Formula	Space group	Case	Method	Remark	²⁷Al isotropic hyperfine coupling constant [MHz]	b(²⁷Al) = (A∥ − A_iso)/2 [MHz]
alpha-aluminium oxide	-	Zr–H defect pair (Zr_Al–H_i), charge -2, spin 1, about C3 symmetry, nucleus: Al with 6 O at 1.84 to 1.98 Å, 4.77 Å from the atom with the most spin, mean of 3 alike	r²SCAN on HSE06 geometries	the isotropic part lacks core polarization	5.54	0.29
wurtzite AlN	P63mc	vanadium (V, which isn't a vacancy) on Al's site, charge +1, spin 1/2, about Cs symmetry, nucleus: Al with 4 N at 1.87 to 1.93 Å, 3.07 Å from the atom with the most spin, mean of 2 alike	r²SCAN on HSE06 geometries	sensitive to the k-mesh; the isotropic part lacks core polarization	16.9	1.28
disilicon dinitride oxide (Si2N2O)	Cmc21	Al–Al defect pair (AlSi–AlSi), charge -1, spin 1/2, about C1 symmetry, nucleus: Al with 1 O at 1.70 Å and 3 N at 1.81 to 1.87 Å, part of the defect, 1.87 Å from the atom with the most spin	DD-PBE0 on HSE06 geometries	the isotropic part lacks core polarization	-23.6	0.48
monoclinic HfO2	P21/c	Al on Hf's site next to Al on Hf's site, charge -1, spin 1/2, about C1 symmetry, nucleus: Al with 6 O at 1.87 to 2.03 Å, part of the defect, 1.92 Å from the atom with the most spin	DD-PBE0 on HSE06 geometries	this charge is never the stable one; the isotropic part lacks core polarization	-20.2	1.03
β-trisilicon tetranitride	P63/m	Al–Si defect pair (AlSi–SiN), charge +1, spin 1/2, on the N site with 3 Si at a mean 1.73 Å, about C1 symmetry, nucleus: Al with 3 N at 1.77 to 1.79 Å and 1 Si at 2.49 Å, part of the defect, 2.49 Å from the atom with the most spin	hybrid DFT (HSE06)	this charge is never the stable one; the isotropic part lacks core polarization	-7.78	9.15